{"formula": "Zr(NEtMe)4 adsorbed on hydroxylated bixbyite Y2O3(111), with 3.1 bridging OH per nm²", "case": "associative (non-dissociative) adsorption at 0.52 nm⁻²", "xc": "rev-vdW-DF2//r2SCAN+rVV10", "remark": "not checked against measurements", "adsorption energy, defined as E(adsorbate/surface) − E(surface) − E(free adsorbate) [eV]": -1.72}
{"formula": "O1 Zn1", "case": "Ag_Zn–In_Zn, charge +1, spin 1/2, about C1 symmetry, nucleus: Zn with 4 O at 1.96 to 1.99 Å, 3.06 Å from the atom with the most spin", "xc": "r2SCAN on HSE06 geometries", "remark": "the isotropic part lacks core polarization", "isotropic part of the zinc-67 hyperfine coupling [MHz]": -6.79, "axial hyperfine parameter b(⁶⁷Zn) (where A∥ = a + 2b) [MHz]": 1.09}